When Al on Zr's site next to Ti on Hf's site in HfZrO4 (space group Pc) (polar orthorhombic phase, Hf and Zr in alternate (001) planes, charge 0, spin 1/2, about C1 symmetry, nucleus: Zr with 7 O at 2.03 to 2.46 Å, 2.46 Å from the atom with the most spin) is calculated with DD-PBE0 on HSE06 geometries (remark: a lower, rearranged state exists; the isotropic part is numerically unsure by about 3 MHz; the isotropic part lacks core polarization), the isotropic ⁹¹Zr hyperfine coupling a is 5.33 MHz. We ran transition-state theory on ωB97M-V//r²SCAN+rVV10 on the reaction O-ZnMe* + H2O → O-Zn(OH)* + CH4 (co-reactant's ligand exchange; following O-H* + ZnMe2 → O-ZnMe* + CH4; the grafted Zn is bonded to one O and one OH of the surface) on hydroxylated bixbyite In2O3(111), with 3.4 bridging OH per nm² (1.78 nm² cell) (remark: r2SCAN+rVV10 missed its lab check on barriers) and found that its log10 of the rate of crossing the barrier in s⁻¹ (from the gas at 1 Torr, per free site, 200 °C) is -2.7, its log10 of the rate of crossing the barrier in s⁻¹ (from the gas at 1 Torr, per free site, 300 °C) is -2.0, its log10 of the rate of crossing the barrier in s⁻¹ (from the gas at 1 Torr, per free site, 400 °C) is -1.4, its log10 of the rate constant of crossing the barrier in s⁻¹ (from the adsorbed state, 100 °C) is -5.7, its log10 of the rate constant of crossing the barrier in s⁻¹ (from the adsorbed state, 200 °C) is -1.8 and its log10 of the rate constant of crossing the barrier in s⁻¹ (from the adsorbed state, 300 °C) is 0.7. When the reaction Ni(CH2CHCH2)(Cp)* → Ni(CH2CHCH2)* + (Cp)* on Ni-terminated δ-Ni2Si(100) (axes b < a < c) precovered with 22.9 Ni per nm² (1.05 nm² of surface per periodic cell) is calculated with r²SCAN+rVV10//rev-vdW-DF2 (remark: the same calculation in rev-vdW-DF2 missed its lab check on clean surfaces' barriers; may include the slab's own magnetism; the program warned about an electronic state), the energy of the transition state relative to the gas-phase reactant is -3.92 eV. We ran LAK on r²SCAN geometries on an O atom (bonded to 3 Ga; 2.69 Å from the defect) at an O vacancy holding two H (charge 0; as two H on metals; the missing O was bonded to 1 In and 2 Ga; nearest metals Ga at 2.0 Å, In at 2.0 Å, Ga at 2.4 Å, Ga at 3.0 Å and Ga at 3.2 Å) in amorphous In-Ga oxide (In:Ga = 1:5) (remark: such values missed their lab check; a learned potential made the glass) and found that its quadrupole coupling C_Q of ¹⁷O is 5.14 MHz.